| formula | symmetry | system | theory | volume [Å³/atom] |
|---|---|---|---|---|
| Mg2BaAs2O8 | R-3, no. 148 | at 6 GPa | r2SCAN+D4 | 11.8 |